Calculations on chalcopyrite CdSiAs2 [I-42d] (temperature: 300, grain: 50) with Boltzmann equation in PET-MAD (on a structure that the potential relaxed and DFT didn't) yield a mean free path above which phonons carry half of the heat at room temperature (Boltzmann transport, machine-learned potential) of 237.5 nm and an orientationally averaged lattice thermal conductivity κ_lat with grain-boundary scattering (d = 50 nm, T = 300 K, ML potential, BTE) of 2.6 W/m-K. With Boltzmann equation in PET-MAD (on a structure that the potential relaxed and DFT didn't), we obtain for HfTeSe [P3m1] (temperature: 300) a mean free path above which phonons carry half of the heat at room temperature (Boltzmann transport, machine-learned potential) of 43.7 nm. With Boltzmann equation in PET-MAD (on a structure that the potential relaxed and DFT didn't), we obtain for sodium disulfide [P2₁/c] (temperature: 300) a mean free path above which phonons carry half of the heat at room temperature (Boltzmann transport, machine-learned potential) of 10.7 nm. With Boltzmann equation in PET-MAD (on a structure that the potential relaxed and DFT didn't), we obtain for Cs₄CdP₂ [R3̄m] (temperature: 300) a mean free path above which phonons carry half of the heat at room temperature (Boltzmann transport, machine-learned potential) of 7.3 nm. Calculations on Rb₂LiSbTe₄ [I4̄2m] (temperature: 300) with Boltzmann equation in PET-MAD (on a structure that the potential relaxed and DFT didn't) yield a mean free path above which phonons carry half of the heat at room temperature (Boltzmann transport, machine-learned potential) of 6.5 nm. Calculations on ZrGe₂PoO₈ [I4̄] (temperature: 300) with Boltzmann equation in PET-MAD (on a structure that the potential relaxed and DFT didn't) yield a mean free path above which phonons carry half of the heat at room temperature (Boltzmann transport, machine-learned potential) of 22.5 nm. With Boltzmann equation in PET-OMAD (on a structure that the potential relaxed and DFT didn't), we obtain for rhodium trifluoride [R3̄c] (temperature: 300) a mean free path above which phonons carry half of the heat at room temperature (Boltzmann transport, machine-learned potential) of 58.0 nm. Calculations on KCeIO₆ [P312] (temperature: 300) with Boltzmann equation in PET-OMat (on a structure that the potential relaxed and DFT didn't) yield a mean free path above which phonons carry half of the heat at room temperature (Boltzmann transport, machine-learned potential) of 9.5 nm.